* Ni2GaGe2 [Pmmn]: r2SCAN nickel 3d occupation number per atom 8.9, band center ε_3d − E_F of occupied Ni states -2.64 eV, gallium 4s occupation number per atom 1.2, band center ε_4s − E_F of occupied Ga states -7.69 eV, gallium 4p occupation number per atom 2.2, band center ε_4p − E_F of occupied Ga states -5.18 eV
* rhombohedral MgLi3K3Br8 [R-3m]: r2SCAN+rVV10 potassium 3p occupation number per atom 6.0, barycentre of the filled part of the K 3p band referenced to the valence band edge E_v -11.86 eV, bromine 4p occupation number per atom 5.7, barycentre of the filled part of the Br 4p band referenced to the valence band edge E_v -1.04 eV
* monoclinic GaTlP4O12 [C2/m]: r2SCAN thallium 6s occupation number per atom 1.9, barycentre of the filled part of the Tl 6s band referenced to the valence band edge E_v -1.39 eV, thallium 6p occupation number per atom 0.4, barycentre of the filled part of the Tl 6p band referenced to the valence band edge E_v -3.09 eV, gallium 4s occupation number per atom 0.5, barycentre of the filled part of the Ga 4s band referenced to the valence band edge E_v -8.13 eV
* trigonal FeMnRb2H6 [P-3m1]: r2SCAN rubidium 4p occupation number per atom 6.0, barycentre of the filled part of the Rb 4p band referenced to the valence band edge E_v -11.92 eV, manganese 3d occupation number per atom 5.4, barycentre of the filled part of the Mn 3d band referenced to the valence band edge E_v -2.96 eV, iron 3d occupation number per atom 7.1, barycentre of the filled part of the Fe 3d band referenced to the valence band edge E_v -0.98 eV
* orthorhombic CaSr2S3 [Immm]: r2SCAN+rVV10 sulfur 3p occupation number per atom 5.5, barycentre of the filled part of the S 3p band referenced to the valence band edge E_v -1.20 eV
* monoclinic ZnPdRhLa2 [P21/m]: r2SCAN lanthanum 5d occupation number per atom 2.2, band center ε_5d − E_F of occupied La states -2.22 eV, lanthanum 4f occupation number per atom 0.2, band center ε_4f − E_F of occupied La states -2.00 eV, rhodium 4d occupation number per atom 8.4, band center ε_4d − E_F of occupied Rh states -2.56 eV
* trigonal HgYTlF6 [P312]: r2SCAN thallium 6s occupation number per atom 1.9, barycentre of the filled part of the Tl 6s band referenced to the valence band edge E_v -1.53 eV, thallium 6p occupation number per atom 0.3, barycentre of the filled part of the Tl 6p band referenced to the valence band edge E_v -2.83 eV, yttrium 4d occupation number per atom 1.0, barycentre of the filled part of the Y 4d band referenced to the valence band edge E_v -3.29 eV
* L12 trinickel aluminide: r2SCAN nickel 3d occupation number per atom 8.9, band center ε_3d − E_F of occupied Ni states -2.07 eV, aluminum 3p occupation number per atom 2.4, band center ε_3p − E_F of occupied Al states -4.37 eV
* monoclinic Tl3HSe2O8 [Cm]: r2SCAN thallium 6s occupation number per atom 1.9, barycentre of the filled part of the Tl 6s band referenced to the valence band edge E_v -2.23 eV, thallium 6p occupation number per atom 0.5, barycentre of the filled part of the Tl 6p band referenced to the valence band edge E_v -3.07 eV, hydrogen 1s occupation number per atom 0.4, barycentre of the filled part of the H 1s band referenced to the valence band edge E_v -7.40 eV
* monoclinic InPd6Ba2Ge [C2/m]: r2SCAN indium 5p occupation number per atom 2.3, band center ε_5p − E_F of occupied In states -2.49 eV, germanium 4s occupation number per atom 1.4, band center ε_4s − E_F of occupied Ge states -9.27 eV, germanium 4p occupation number per atom 3.0, band center ε_4p − E_F of occupied Ge states -3.28 eV
* monoclinic RhTl3O3 [P21/m]: r2SCAN+rVV10 thallium 6s occupation number per atom 1.5, band center ε_6s − E_F of occupied Tl states -5.06 eV, thallium 6p occupation number per atom 0.9, band center ε_6p − E_F of occupied Tl states -4.43 eV, rhodium 4d occupation number per atom 7.3, band center ε_4d − E_F of occupied Rh states -2.47 eV
* orthorhombic AuCu3Pd4 [Pmma]: r2SCAN palladium 4d occupation number per atom 9.5, band center ε_4d − E_F of occupied Pd states -2.40 eV, copper 3d occupation number per atom 9.8, band center ε_3d − E_F of occupied Cu states -2.00 eV, gold 5d occupation number per atom 9.7, band center ε_5d − E_F of occupied Au states -4.36 eV